Simulation summary

When a neutral Zn-on-Cd antisite defect (ZnCd) (6-fold site) in Cd3ZnSn2O8 (Imm2) (periodic cell with 28 atoms) is calculated with r²SCAN, the mean radial displacement of the defect's first coordination shell (positive outward) is -0.125 angstrom and the maximum host-atom displacement is 0.155 angstrom.

When Ga substituting for Si (GaSi) (site 2 of 2) in MoSi7C8 (I-4m2) (substitution level 1/14) is calculated with HSE06, the electronic DOS in a window of about ±0.4 eV centered on the Fermi energy is 0.073 states/eV per atom, the spin polarization ratio near the Fermi energy is 99.98 %, the total spin moment ms of the cell is 3 Bohr magnetons and the maximum spin magnetic moment on a single atom is 0.928 Bohr magnetons.

When Hf3CrAl3Ge2 (P31m) is calculated with r2SCAN+SOC, the electronic DOS in a window of about ±0.4 eV centered on the Fermi energy is 0.436 states/eV per atom.

When the (010) surface of CuInSTe (Cc) (8.2 Å film) is calculated with PBEsol, the conduction band minimum below the vacuum level is 4.14 eV.

When Na2LiRh3S6 (R-3) is calculated with HSE12s, the speed of sound (longitudinal, polycrystalline) is 5.436 km/s, the speed of sound (shear waves, polycrystal) is 3.039 km/s and the Debye characteristic temperature from elastic data is 391.6 K.

When the (10-10) face of Li3CeSb2 (P-3m1) (11.8 Å thick layer) is calculated with PBEsol+SOC, the magnetic moment per atom is 0.15 μB/atom.

When a neutral Te vacancy (site 7 of 7) in MgCd5ZnTe7 (R3m) (42-atom cell, from the pure elements) is calculated with r2SCAN+SOC (remark: doubtful: it includes the strain energy of another functional's geometry), the defect formation energy is 2.91 eV.

When I substituting for Te (ITe) (site 1 of 2) in Cd3Hg3S4Te2 (P3m1) (substitution level 1/6) is calculated with PET-OMat-S+D3(BJ) (machine-learned potential), the substitution energy E_sub is -0.60 eV.

When CaAuInGa (C2/m) is calculated with PET-OMat-S (machine-learned potential), the bulk modulus B0 is 56 GPa.

When the (001) face of TiNbSi4 (C2/m) (14.3 Å thick layer) is calculated with r²SCAN, the average nearest-neighbor distance ⟨dNN⟩ is 2.478 angstrom, the geometric slab thickness excluding atomic radii is 12.80 angstrom and the separation of the closest pair of atoms is 2.338 angstrom.

We ran PBEsol on In substituting for Ti (InTi) (site 3 of 3) in PbTi3O7 (P2_1/m) (substitution level 1/12) (remark: doubtful: the moment doesn't fit the electron count, so bands are partly filled on this k-mesh) and found that its total spin moment ms of the cell is 0.555 Bohr magnetons and its maximum spin magnetic moment on a single atom is 0.081 Bohr magnetons.

We ran SevenNet-l3i5 (machine-learned potential) on a neutral Zn-on-Ga antisite in Cu9ZnGa2 (P4/mmm) (48-atom cell, from the pure elements) and found that its defect formation energy is 0.04 eV.

We ran PBEsol+DMFT on the (110) face of MoPt2 (Immm) (6.8 Å thick layer) and found that its highest long-lived on-site d-electron moment in the paramagnetic (PM) phase is 0.263 Bohr magnetons, its largest instantaneous d-shell magnetic moment is 1.853 Bohr magnetons and its quasiparticle mass renormalization is 1.125.

We ran SevenNet-0 (machine-learned potential) on a neutral Os vacancy in NbOsSb (F-43m) (24-atom cell, from the pure elements) and found that its defect formation energy is 0.85 eV.

When LaPdAg2In4 (R-3m) is calculated with HSE06 (remark: doubtful: it includes the strain energy of another functional's geometry), the heat of formation is -0.42 eV atom⁻¹.

We ran r²SCAN on the (101) surface of CuAlSe2 (P42/m) (8.3 Å film) and found that its E_surf is 0.39 J/m2.